Simulation summary

With r²SCAN-D4//ωB97X-D3(BJ), we obtain for electron-impact ion-pair formation from gas-phase CoF(CO)$_{2}$ producing CoF(CO)⁻ and CO⁺ (remark: not checked against measurements) a thermochemical reaction threshold ΔE(0 K) of 13.26 eV.

Calculations on the gas-phase ion-pair formation e⁻ + GaMe2(acac) → GaMe2⁺ + acac⁻ + e⁻ (acac: acetylacetonato) with B2GP-PLYP-D3(BJ)//ωB97X-D3(BJ) (remark: not checked against measurements) yield a thermochemical reaction threshold ΔE(0 K) of 7.93 eV.

Calculations on the gas-phase dissociative electron attachment e⁻ + InMeF(dmp) → InMeF⁻ + dmp (dmp: 3-dimethylaminopropyl) with B2GP-PLYP-D3(BJ)//ωB97X-D3(BJ) (remark: not checked against measurements) yield a thermochemical reaction threshold ΔE(0 K) of 1.48 eV.

With B2GP-PLYP-D3(BJ)//ωB97X-D3(BJ), we obtain for ReF$_{3}$⁺ formation from gas-phase ReF$_{4}$ (e⁻ + ReF$_{4}$ → ReF$_{3}$⁺ + F + 2e⁻) (remark: not checked against measurements) a thermochemical reaction threshold ΔE(0 K) of 13.53 eV.

With B2GP-PLYP-D3(BJ)//ωB97X-D3(BJ), we obtain for the gas-phase ion-pair formation e⁻ + GeH2Ph → GeHPh⁺ + H⁻ + e⁻ (remark: not checked against measurements) a thermochemical reaction threshold ΔE(0 K) of 9.64 eV.

With PBE0-D3(BJ)//ωB97X-D3(BJ), we obtain for the gas-phase ion-pair formation e⁻ + Rh(EtCp)(cod) → Rh(cod)⁺ + EtCp⁻ + e⁻ (cod: 1,5-cyclooctadiene) (remark: not checked against measurements) a thermochemical reaction threshold ΔE(0 K) of 8.17 eV.

With r²SCAN-D4//ωB97X-D3(BJ), we obtain for the gas-phase electron-impact dissociative ionization e + IrFCl3 → IrCl3⁺ + F + 2e (remark: not checked against measurements; a ground state's spin is unsure) a thermochemical reaction threshold ΔE(0 K) of 12.77 eV.

Calculations on the reaction AgCl(C$_{2}$H$_{4}$)(g) + e⁻ → AgCl(g) + C$_{2}$H$_{4}$⁺(g) + 2e⁻ with CCSD(T)//ωB97X-D3(BJ) (remark: not checked against measurements) yield a thermochemical reaction threshold ΔE(0 K) of 11.64 eV.

Calculations on the gas-phase dissociative electron attachment e⁻ + GaMe(OSiH3) → Ga(OSiH3)⁻ + CH3 with r²SCAN-D4//ωB97X-D3(BJ) (remark: not checked against measurements) yield a thermochemical reaction threshold ΔE(0 K) of 0.66 eV.

Calculations on the gas-phase dissociative electron attachment e⁻ + SiF3(NHMe) → SiF2(NHMe)⁻ + F with B2GP-PLYP-D3(BJ)//ωB97X-D3(BJ) (remark: not checked against measurements) yield a thermochemical reaction threshold ΔE(0 K) of 5.34 eV.

With ωB97M-V//ωB97X-D3(BJ), we obtain for electron-impact ion-pair formation from gas-phase Si(CF$_{3}$)F$_{2}$ giving Si(CF$_{3}$)F⁺ and F⁻ (remark: not checked against measurements) a thermochemical reaction threshold ΔE(0 K) of 11.19 eV.

With ωB97M-V//ωB97X-D3(BJ), we obtain for the gas-phase dissociative ionization e⁻ + TeHI → TeH + I⁺ + 2 e⁻ (remark: not checked against measurements) a thermochemical reaction threshold ΔE(0 K) of 11.78 eV.

With ωB97M-V//ωB97X-D3(BJ), we obtain for the gas-phase dissociative ionization e⁻ + CH2BrI → CH2Br + I⁺ + 2 e⁻ a thermochemical reaction threshold ΔE(0 K) of 12.40 eV.

With PBE0-D3(BJ)//ωB97X-D3(BJ), we obtain for Co–O bond scission on electron attachment to gas-phase CoO giving Co⁻ and neutral O (remark: not checked against measurements) a thermochemical reaction threshold ΔE(0 K) of 3.03 eV.

Calculations on neutral loss of C$_{2}$H$_{4}$ on electron ionization of gaseous InBr$_{3}$(C$_{2}$H$_{4}$) (products: InBr$_{3}$⁺ + C$_{2}$H$_{4}$ + 2 e⁻) with B2GP-PLYP-D3(BJ)//ωB97X-D3(BJ) (remark: not checked against measurements) yield a thermochemical reaction threshold ΔE(0 K) of 10.68 eV.

Calculations on the gas-phase dissociative electron attachment e⁻ + SiH3(NEtMe) → SiH3⁻ + NEtMe with r²SCAN-D4//ωB97X-D3(BJ) (remark: not checked against measurements) yield a thermochemical reaction threshold ΔE(0 K) of 2.14 eV.

Calculations on the gas-phase dissociative electron attachment e⁻ + WOCl3 → WCl3 + O⁻ with PBE0-D3(BJ)//ωB97X-D3(BJ) (remark: not checked against measurements) yield a thermochemical reaction threshold ΔE(0 K) of 5.47 eV.

With B2GP-PLYP-D3(BJ)//ωB97X-D3(BJ), we obtain for the gas-phase dissociative ionization e⁻ + Htriaz → (CH3)2CHNN⁺ (as loosely held pieces) + NHiPr + 2 e⁻ (parent molecule: 1,3-diisopropyltriazene) (remark: this method's mean absolute error is over its lab check's limit) a thermochemical reaction threshold ΔE(0 K) of 8.22 eV.

With B2GP-PLYP-D3(BJ)//ωB97X-D3(BJ), we obtain for dissociative electron attachment to gas-phase Ta(SH)$_{5}$ producing Ta(SH)$_{4}$⁻ and SH (remark: not checked against measurements; a ground state's spin is unsure) a thermochemical reaction threshold ΔE(0 K) of 1.36 eV.

Calculations on the gas-phase DEA channel Co(SiH$_{3}$)(CO)$_{4}$ + e⁻ → Co(CO)$_{4}$ + SiH$_{3}$⁻ with B2GP-PLYP-D3(BJ)//ωB97X-D3(BJ) (remark: not checked against measurements; the double hybrid and the other functionals disagree; spin-contaminated) yield a thermochemical reaction threshold ΔE(0 K) of 3.18 eV.

Calculations on dissociative electron attachment to gas-phase BH(OH$_{2}$) yielding H⁻ and B(OH$_{2}$) with PBE0-D3(BJ)//ωB97X-D3(BJ) (remark: not checked against measurements; a structure keeps a stray imaginary mode; the neutral has a lower form) yield a thermochemical reaction threshold ΔE(0 K) of 2.88 eV.

With r²SCAN-D4//ωB97X-D3(BJ), we obtain for the gas-phase ion-pair formation e⁻ + ClCO → CCl⁺ + O⁻ + e⁻ (remark: not checked against measurements) a thermochemical reaction threshold ΔE(0 K) of 15.01 eV.

With ωB97M-V//ωB97X-D3(BJ), we obtain for dissociative electron attachment to gas-phase Mo(CO)(NH$_{3}$) producing Mo(CO)⁻ and NH$_{3}$ (remark: not checked against measurements; a ground state's spin is unsure; spin-contaminated) a thermochemical reaction threshold ΔE(0 K) of 0.24 eV.

With ωB97M-V//ωB97X-D3(BJ), we obtain for the gas-phase dissociative ionization e⁻ + RuFCl → RuF⁺ + Cl + 2 e⁻ (remark: not checked against measurements) a thermochemical reaction threshold ΔE(0 K) of 12.43 eV.